Computed values

Calculations on Bi₆ZnO₇(PO₄)₂ (No. 5) with HSE yield a calculated smallest direct gap of 4.06 eV, a calculated band gap with SOC of 3.66 eV and a calculated minimum direct band gap with spin-orbit coupling of 3.68 eV. With r²SCAN+rVV10, we obtain for C8H8HoNO9 (P-1) a bulk modulus of 32 GPa. Calculations on AgNiS2 (R-3m) with r²SCAN (remark: elastically unstable) yield a ρ_calc of 5.38 g/cm³. Calculations on Hf₂Pd₃Pt (No. 99) with r²SCAN yield an average partial charge on hafnium by Bader partitioning of 1.83 e, an average partial charge on palladium by Bader partitioning of -0.82 e and an average partial charge on platinum by Bader partitioning of -1.20 e. With r²SCAN+rVV10, we obtain for BaCuAsSe3 (P21/m) a volume per atom of 24.8 A^3/atom. With r²SCAN, we obtain for Ru₂RhPt₆ (No. 12) a real part of the dielectric function at 633 nm of -29 and an imaginary part of the relative permittivity at 633 nm of 26. Calculations on BaMo₃O₁₀ (No. 14) with r²SCAN yield an elastic modulus c11 of 57.1 GPa, an elastic modulus c12 of 39.7 GPa, an elastic modulus c13 of 19.1 GPa, an elastic modulus c22 of 156 GPa, an elastic modulus c23 of 49.2 GPa and an elastic modulus c33 of 97.7 GPa. With r²SCAN+rVV10, we obtain for Sr6P2NCl3 (C2/m) a formation energy of -1.87 eV per atom.